Computed values

Compound & Space group & Theory & Average distance from the S site to its 4 nearest neighbors [Å] \\
\hline
monoclinic ordered Hf$_{0.25}$Zr$_{0.75}$S$_2$ & No. 12 & r²SCAN & 2.709 \\